First-principles data

We ran LAK on Ga3Al2P3As2 (space group Cm) and found that its calculated max. energy gap near EF is 1.900 eV and its calculated gap between the highest occupied and lowest unoccupied levels is 1.900 eV. When Te substituting for Cl in CaCl2 (space group Fm-3m) (1 in 32) is calculated with HSE06, the calculated max. energy gap near EF is 3.411 eV, the calculated gap between the highest occupied and lowest unoccupied levels is 0.967 eV, the total spin moment ms of the cell is 1 μ_B and the largest local spin magnetic moment μ_spin is 0.435 μ_B. As measured, undoped CaCl2 (Pnnm) has a band gap of 10.5 eV (single crystal, XPS and quantum yield).